DFT results

At the HSE06 level, NaLi2CrO4 (I-42m) (at 2.5 GPa) shows a net magnetization of 0.12 Bohr magnetons per atom.

At the MACE-MPA-0 (machine-learned potential) level, KScSiSe2S2 (P21) (remark: without LO-TO splitting) shows a highest-frequency Γ mode without LO–TO splitting of 516 cm-1.